DFT results

orthorhombic Ho2ZnS4 (100) in Pnma, No. 62 (outermost layer Ho, subsurface 2 S, from the bulk band edges) was studied in r2SCAN meta-GGA (remark: 4f levels left out), where its electron affinity equals 4.01 eV.
The (110) surface of Na2Te in Fm-3m (ending in Na2Te over Na2Te, from the bulk band edges) was studied in HSE06 hybrid DFT, where its electron affinity equals 2.28 eV.